Calculated properties

crystal & space group & method & hyperbolic bandwidth [eV] & interband ε2 averaged over 800–2500 nm \\
\hline
ZnAgZr4 & P4/mmm & r2SCAN meta-GGA & 0.00 & 36 \\
BaPd2Zn3 & Cmcm & r2SCAN meta-GGA & 0.00 & 42 \\
Ni3Fe4Si & Immm & r2SCAN meta-GGA & 0.00 & 37 \\
GaCu & C2/m & r2SCAN meta-GGA & 0.00 & 29 \\
PdMg4Ba & Pmma & r2SCAN meta-GGA & 0.00 & 39 \\
AlPd3Sc2 & P-3m1 & r2SCAN meta-GGA & 0.00 & 33 \\
Cu2Ni6V & P-62m & r2SCAN meta-GGA & 0.10 & 63 \\
In4La5Ba & P4/mmm & r2SCAN meta-GGA & 0.00 & 45 \\